Within RPBE on rescaled rev-vdW-DF2 geometries, one Ir-for-Si substitution 0.4 Å deep in NbSi2(10-12) with Si termination (remark: the same calculation in rev-vdW-DF2 missed its lab check on pure metals) is found to have a formation energy of substitutional Ir on the Si site (referenced to the elemental solids) of 0.93 eV and an energy change on moving the impurity to this site from an equivalent site 4.1 Å below the surface of -0.45 eV.

Within PBE0-D3(BJ)//ωB97X-D3(BJ), the protolytic elimination of CH4 from InH2(CH3) + H2 to form InH3 in the gas phase is found to have an enthalpy change of the reaction at 298 K of -38.7 kJ/mol.